First-principles data

[r2SCAN+rVV10] CuAlO2(01-12) [R-3m] with a SrCN2(01-12) [R-3m] overlayer: work of separation W_sep = 0.74 J/m^2, shortest nearest-neighbour distance across the interface = 1.99 Å, interface dipole Δ = -1.59 eV